Calculated properties

formula	space group	system	theory	remark	result	lab value
Y₂Zr₃IrPt₂	Cmcm	-	r2SCAN	-	E_form -0.92 eV/atom	-
BeSiO₃	Aem2	-	PBEsol	-	ρ_calc 2.67 g/cm^3	-
CsCl-type potassium iodide	-	-	r2SCAN+rVV10	-	ρ_calc 3.62 g/cm^3; E_compound − E_competing phases 41 meV/atom; E_coh 2.84 eV/atom	KI (NaCl structure, Fm-3m): cohesive energy = 2.71 eV per atom; KI (cubic, Fm-3m): density = 3.128 g/cm³ (single crystal, 300 K)
Tl₂PtF₆	P-3m1	-	r2SCAN	-	magnetic moment per atom 0.00 Bohr magnetons per atom	-
YScAl2O6	P21/m	-	r2SCAN	-	magnetic moment per atom 0.00 Bohr magnetons per atom	-
cubic lanthanum trihydride	-	-	PBE	-	E_form -0.57 eV/atom	-
TmAsO₄	I4₁/amd	-	r2SCAN	4f moments left out	magnetic moment per atom 0.00 Bohr magnetons per atom	-
SiO2: α-quartz with 2 H added, structure 01d4c7	-	-	r2SCAN	-	E − E_start -1.02 eV	-
BaZn₂O₃	Immm	-	r2SCAN	-	average volume per atom 13.3 Å3/atom	-
CsYNi₄As₄	P4/mmm	-	r2SCAN	-	ρ_calc 6.47 g/cm^3; E_coh 4.12 eV/atom; total DOS at the Fermi energy 0.47 per eV per atom	-
In₂Ge₃Te₃O₁₈	P321	-	r2SCAN	-	computed electronic band gap 2.43 eV	-
BAs, doped with 10^19.6 cm⁻³ Be and 10^18.6 cm⁻³ S, grown at 900 °C with anion share 0.5 and 10^−1 bar of hydrogen, annealed at 700 °C	-	-	our DFT code (r2SCAN)	-	log₁₀(p/cm⁻³) 19.55; acceptor depth 0.0464 eV; log₁₀ of the solute saturation concentration in cm⁻³ 14.77; μ − μ_sat 0.446 eV	-
Ruddlesden-Popper SrSm₂Al₂O₇	-	-	r2SCAN	-	single-particle level of the hole polaron measured from the VBM 1.69 eV; hole self-trapping energy 0.55 eV	-
NpNSe	P4/nmm	-	r2SCAN	-	maximum local magnetic moment 2.13 Bohr magnetons; saturation magnetisation μ_0M_s 0.00 T; absolute spin polarisation at the Fermi level 0.0 %; lowest energy among non-FM spin configurations, referenced to FM -133 meV per magnetic atom	-
450 °C-annealed ZnSe with a ZnS content of 42% and nitrogen doping of 10^20.47 cm⁻³ (growth conditions: 1000 °C, anion share 0.22, 10^0 bar hydrogen)	-	-	VASP (PBEsol with hybrid band edges)	hydrogen from H2 or its compound with the anion, whichever gives it the lower chemical potential; an upper limit	log₁₀(p/cm⁻³) 0.0000	-
WTe₂ (tungsten ditelluride)	Pmn2₁	-	r2SCAN+rVV10	-	ρ_calc 9.23 g/cm^3; E_compound − E_competing phases -72 meV/atom; E_coh 4.58 eV/atom; total DOS at the Fermi energy 0.13 per eV per atom	density = 9.43 g/cm³ (orthorhombic, 298 K)
HfO₂:Ti with a 3-fold VO beside the dopant (Δμ(O) = −4 eV)	-	-	VASP (PBEsol, Makov-Payne)	-	thermal ionization energy of the first trapped electron 1.45 eV; first-electron lattice relaxation energy E_rel 0.955 eV; optical ionisation energy of the first captured electron 2.40 eV; U parameter of the defect centre 0.344 eV; binding energy (BE) 0.485 eV	-
ReP2	C2/m	(10-1) surface	r2SCAN	-	work function 5.25 eV	-
Ba6Ta2O11	Cm	-	r2SCAN	-	average volume per atom 18.0 Å3/atom	-
NC–Si–S–Si–F surface dimer	-	-	VASP (PBE, initial state)	-	N 1s XPS peak shift -0.99 eV; Si 2p core-level shift of the right atom 0.78 eV	-
CsAu (cesium auride)	Fm-3m	-	r2SCAN	-	ρ_calc 5.69 g/cm^3; E_compound − E_competing phases 64 meV/atom; E_coh 2.35 eV/atom	CsAu (CsCl type, Pm-3m): density = 7.065 g/cm³
10^19.55 cm⁻³ Be-doped GaSb from growth at 500 °C and anion share 0.7	-	-	our DFT code (r2SCAN)	-	log₁₀(p/cm⁻³) 19.55; log₁₀ of the solute saturation concentration in cm⁻³ 20.36; μ − μ_sat -0.369 eV	-
Tl₂ZrB₆O₁₂	R-3	-	r2SCAN+rVV10	-	magnetic moment per atom 0.00 Bohr magnetons per atom	-
CuS (copper(II) sulfide)	P6₃mc	(11-20) surface plane	r2SCAN	-	work function 5.64 eV	-
CdZnSiS4	I-4	-	PBEsol	-	E_form -0.70 eV/atom	-
PuAl₄	I4/mmm	-	r2SCAN	-	ρ_calc 5.90 g/cm^3; E_compound − E_competing phases 52 meV/atom; E_coh 3.79 eV/atom; total DOS at the Fermi energy 0.54 per eV per atom	PuAl4 (Imma): density = 6.117 g/cm³ (X-ray density)
GaSnO3Cl	R-3	-	r2SCAN+rVV10	-	mh* along the heaviest direction 28.86 m_e; splitting between the top two valence bands at the VBM 0.16 eV; minimum CB to CB+1 separation ΔE_min around the CBM 2.55 eV; smallest energy separation to the next band among states near the valence band maximum 0.00 eV	-
L21 Ru₂TiSi	-	-	r2SCAN	-	ρ_calc 8.72 g/cm^3; E_compound − E_competing phases -141 meV/atom; E_coh 6.45 eV/atom	-
SrNH	Pnma	(011) surface	r2SCAN+rVV10	-	surface energy 0.81 J/m^2	-
rock-salt ScS	Fm-3m	-	r2SCAN	-	ρ_calc 3.62 g/cm^3; E_coh 5.60 eV/atom; total DOS at the Fermi energy 0.512 per eV per atom	density = 3.59 g/cm³ (pycnometry)
TaMo	Pm-3m	(210) surface	r2SCAN+rVV10	-	surface energy 3.60 J/m^2	-
Si: silicon with 1 C, 1 O and 1 H added, in charge state −1, structure aa8f55	-	-	r2SCAN	-	E − E_start -0.47 eV	-